DFT results

Calculations on tetragonal Cd<sub>4</sub>Sn<sub>3</sub>Pb (I-42m, tetragonal) (lattice fixed to that of In<sub>4</sub>Sn<sub>3</sub>Pb) with RPBE yield a theoretical band gap of 0.00 eV.